Simulation summary

At the PBE level, TaNbN2 [P-6m2] (-2% biaxial strain in the (0001) plane) shows a lattice strain Δd/d_0 of the (0001) planes of 1.048 %.